First-principles data

With DFT (LDA), we obtain for SnSi2Ge3 in P3m1 a DOS within ~0.4 eV of EF of 0.049 states/eV per atom.
Calculations on the monoclinic Al₄GeO₈(001) surface in C2/m, No. 12 (7.6 Å film) with rigid-ion Morse (force field) yield an E_surf of 2.21 J m-2.